DFT results

TiTaNi2Si2 [Amm2] was studied in DFT (PBEsol), where its bulk modulus B0 equals 177 GPa.
Within vdW-DF3-opt2, a thin (100)-oriented layer of Ba-Ca-Zn compound BaCaZn (film thickness ~14 Å, plane indexed on the ordered lattice, Mg replacing the outermost Ca atoms) is found to have a work function of 3.02 eV.
Within DFT (r2SCAN), Na_Pt in tetragonal platinous sulfide (substitution level 1/16) is found to have an a of 3.499 angstrom, a c-axis length of 6.175 angstrom, an average distance from the dopant site to its 4 nearest neighbors of 2.599 angstrom and a volumetric strain based on volume per atom of 1.220 %.
GaIn4SeTe4 [Imm2] was studied in DFT (r2SCAN), where its average volume per atom equals 28.4 Å³ per atom.
magnesium zirconium trioxide [Pnma] was studied in DFT (r2SCAN), where its electron effective mass equals 1.13 m_0.
the (1 1 0) Bi3SbSc4 surface [P2/c] (10.6 Å thick layer) was studied in DFT (r2SCAN), where its work function equals 4.24 eV.
Within PBEsol+DMFT, CaFeO2Cl [C2/m] (remark: not the ground state) is found to have a maximum dynamically screened moment of a d shell in the paramagnetic state of 4.703 μ_B and a largest instantaneous d-shell moment m_inst of 4.730 μ_B.
S_As in As2K2Si [Ibam] (substitution level 1/12) was studied in PBEsol+D3(BJ) (remark: doubtful: it includes the strain energy of another functional's geometry), where its substitutional energy equals -0.61 eV.
Mo_W in tungsten aluminum oxide (WAlO4) [Cmmm] (substitution level 1/4) was studied in DFT (PBEsol) (remark: doubtful: the cell's symmetry or starting geometry may have kept it from a lower structure), where its electronic density of states near the Fermi level (within about 0.4 eV) equals 0.219 states/eV per atom.
A (0 1 0)-oriented surface of copper manganese bismuth selenide (CuMnBiSe3) [P2_1/m] (7.9 Å thick layer) was studied in HISS (remark: not the ground state), where its largest local spin magnetic moment μ_spin equals 4.591 μ_B.
Va_Al^{×} in Sc-Ga-Al compound Sc2Ga8Al [P4/mmm] (simulation box of 44 atoms) was studied in DFT (r2SCAN), where its electronic density of states near the Fermi level (within about 0.4 eV) equals 0.327 states/eV per atom.
A (1 0 1)-oriented surface of Pd-Ag-Cu compound Pd2AgCu3 [P4/mmm] (8.5 Å thick layer) was studied in DFT (PBEsol), where its E_surf equals 1.84 J m-2.